According to r²SCAN+D3(BJ), hexagonal GaBNAs (P-6m2, hexagonal) ((0001) plane strained biaxially by +1%) has a lattice strain perpendicular to the (0001) planes of -0.052 %.
At the hybrid DFT (HSE06) level, trigonal ordered K0.5Na0.5CuSe (P-3m1, trigonal) ((0001) plane strained biaxially by -2%) shows a lattice strain perpendicular to the (0001) planes of 1.380 %.
At the DFT (r2SCAN) level, rhombohedral CrBaF6 (R-3m, rhombohedral) ((0001) plane strained biaxially by +0.5%) shows a lattice strain perpendicular to the (0001) planes of -0.238 %.
At the hybrid DFT (HSE06) level, trigonal MoSiGe (P3212, trigonal) ((0001) plane strained biaxially by +0.75%) shows a lattice strain perpendicular to the (0001) planes of -0.443 %.
At the DFT (r2SCAN) level, rhombohedral Zn3Al (R-3m, rhombohedral) ((0001) plane strained biaxially by -1.5%) (remark: doubtful: the k-mesh, or the interpolation on it, may be too coarse) shows a lattice strain perpendicular to the (0001) planes of 2.814 %.
According to DFT (r2SCAN), trigonal Zn2MgO3 (P3m1, trigonal) ((0001) plane strained biaxially by +3%) has a lattice strain perpendicular to the (0001) planes of -2.267 %.
According to DFT (r2SCAN), rhombohedral Lu4Ba3O9 (R32, rhombohedral) ((0001) plane strained biaxially by -1%) has a lattice strain perpendicular to the (0001) planes of 0.528 %.
According to DFT (r2SCAN), rhombohedral Sn4MgSe5 (R-3m, rhombohedral) ((0001) plane strained biaxially by +0.5%) has a lattice strain perpendicular to the (0001) planes of -0.481 %.
According to DFT (r2SCAN), rhombohedral MgTe (magnesium telluride) (R3m, rhombohedral) ((0001) plane strained biaxially by -0.5%) has a lattice strain perpendicular to the (0001) planes of 0.403 %.
At the r²SCAN+rVV10 level, 1T-manganese diselenide ((0001) plane strained biaxially by +1.5%) shows a lattice strain perpendicular to the (0001) planes of -1.951 %.
At the rVV10 level, trigonal ReNb2ZrS8 (P3m1, trigonal) ((0001) plane strained biaxially by +0.8%) shows a lattice strain perpendicular to the (0001) planes of -0.260 %.
At the DFT (r2SCAN) level, rhombohedral ordered K0.5Na0.5BaBr3 (R3, rhombohedral) ((0001) plane strained biaxially by +1.5%) shows a lattice strain perpendicular to the (0001) planes of -2.069 %.
According to r²SCAN+D3(BJ), Cu2MoBr6 (R-3) (-1.2% biaxial strain in the (0001) plane) has a lattice strain perpendicular to the (0001) planes of 0.624 %.
At the DFT (r2SCAN) level, rhombohedral Zn2Au2Pd (R-3m, rhombohedral) ((0001) plane strained biaxially by -0.5%) shows a lattice strain perpendicular to the (0001) planes of 0.641 %.
At the hybrid DFT (HSE06) level, trigonal RuLiF6 (P312, trigonal) ((0001) plane strained biaxially by +2.4%) shows a lattice strain perpendicular to the (0001) planes of -0.881 %.
According to DFT (r2SCAN), trigonal Sn2Ir2Cd (P-3m1, trigonal) ((0001) plane strained biaxially by +2%) has a lattice strain perpendicular to the (0001) planes of -1.796 %.